Calculated properties

Zr3Cu5 (space group P2_1) was studied in DFT-r2SCAN, where its enthalpy of formation equals -0.13 eV per atom.